CsPbClI2 in Pmmm by PET-OMat-S (machine-learned potential) => incompressibility 14 GPa
intermetallic FeNi2Sn3 in Cmmm by MACE-MPA-0 (machine-learned potential) => incompressibility 110 GPa
In4GaAlN6 in P3m1 by PET-OMAD-S (machine-learned potential) => incompressibility 145 GPa
indium gallium aluminum nitride In3Ga2AlN6 in P3m1 by DFT (PBEsol) => incompressibility 157 GPa
ZnSnAs2 in I-42d, on the lattice of ZnGeAs2 by WC => incompressibility 100 GPa
potassium silver bromide K2AgBr3 in P-3m1 by DFT (PBEsol) => incompressibility 24 GPa
intermetallic Co2HfPt2 in I4/mmm by MACE-MPA-0 (machine-learned potential) => incompressibility 199 GPa
intermetallic RbMgNdHg in F-43m by PET-OMat-S (machine-learned potential) (remark: not the ground state) => incompressibility 22 GPa
gallium aluminum arsenide Ga2AlAs3 in Imm2 by MACE-MPA-0 (machine-learned potential) => incompressibility 71 GPa
intermetallic Au3Mg in Pm-3m by SCAN => incompressibility 136 GPa
CuAu-ordered Ga2AsSb in P-4m2 by PET-OMat-S (machine-learned potential) => incompressibility 51 GPa
ruthenium iron silicide RuFe3Si4 in R3 by PET-OMat-S (machine-learned potential) => incompressibility 209 GPa
In8Se5S3 in P3m1 by MACE-MPA-0+D3(BJ) (machine-learned potential) => incompressibility 28 GPa
cubic GaN by PET-OMAD-S (machine-learned potential) => incompressibility 180 GPa [expt.: GaN (4-coordinated): bulk modulus = 189 GPa]
cadmium zinc oxide CdZn3O4 in P-43m by SevenNet-0 (machine-learned potential) => incompressibility 121 GPa
indium gallium aluminum phosphide In2GaAlP4 in P-4m2 by DFT (PBE) => incompressibility 69 GPa